elementary step HCOOH* ⟶ CHOH* + O* on a Ru(0001) surface precovered with hexafluoroacetylacetonate at 1.3 nm⁻², 1.59 nm² cell, hfac: hexafluoroacetylacetonate
functional: RPBE//rev-vdW-DF2
remark: any barrier to entering the layer is left out
transition-state energy relative to the gas-phase reactant: 0.79 eV

(CH3)3CN-elimination step of adsorbed Mo((CH3)3CN)2(N(CH3)2)2 on Mo(321) at an O areal density of 7.8 nm⁻², yielding Mo((CH3)3CN)(N(CH3)2)2* and (CH3)3CN*, periodic surface cell of 1.67 square nanometres
functional: rev-vdW-DF2
remark: this method missed its lab check on clean surfaces' barriers
transition-state energy relative to the gas-phase reactant: -2.09 eV

SiH3Cl* → SiH2Cl* + H* step on IrSi(011) with Si termination, axes b < a < c, and 5.1 F per nm² preadsorbed, periodic surface cell of 1.57 square nanometres
functional: RPBE//rev-vdW-DF2
remark: any barrier to entering the layer is left out
transition-state energy relative to the gas-phase reactant: 0.33 eV

conversion of adsorbed Rh(acac)3 into adsorbed Rh(acac)2 plus adsorbed acac on Rh(111) covered beforehand with 0.6 acac per nm², 1.57 nm² cell, acac: acetylacetonate
functional: optB88-vdW//rev-vdW-DF2
remark: the same calculation in rev-vdW-DF2 missed its lab check on clean surfaces' barriers; any barrier to entering the layer is left out; an earlier saddle may be higher
transition-state energy relative to the gas-phase reactant: -1.02 eV

reaction chd* → cyclo[CH2CHCHCHCHCH]* + H* on Ir(111) precovered with 1.9 (MeCp) per nm², 1.61 nm² cell, chd: 1,3-cyclohexadiene
functional: r2SCAN+rVV10//rev-vdW-DF2
remark: the same calculation in rev-vdW-DF2 missed its lab check on clean surfaces' barriers; any barrier to entering the layer is left out
transition-state energy relative to the gas-phase reactant: -1.96 eV

Ti(CH3)Cl3* → Ti(CH2)Cl3* + H* on Al-terminated Al3Ti(110) with 17.1 Al/nm² preadsorbed, periodic surface cell of 1.4 square nanometres
functional: optB88-vdW//rev-vdW-DF2
remark: the same calculation in rev-vdW-DF2 missed its lab check on clean surfaces' barriers; DFT didn't follow the whole path
transition-state energy relative to the gas-phase reactant: -0.19 eV

reaction Mo((CH3)3CN)2(N(CH3)2)2* → Mo((CH3)3CN)2(CH3NCH2)(N(CH3)2)* + H* on Si-terminated tetragonal MoSi2(112) precovered with 2.4 N(CH3)2 per nm², periodic surface cell of 1.65 square nanometres
functional: RPBE//rev-vdW-DF2
transition-state energy relative to the gas-phase reactant: 4.57 eV

reaction SiH3N(CH3)2* → N(CH3)2* + SiH3* on Si-terminated CoSi2(111) precovered with 4.0 (Cp) per nm², periodic surface cell of 1.49 square nanometres
functional: RPBE//rev-vdW-DF2
remark: the layer has a lower arrangement that the search missed; the barrier may be too high, as the path starts above the reactants' lowest state; the barrier may be too low, as DFT didn't follow the whole path
transition-state energy relative to the gas-phase reactant: 3.07 eV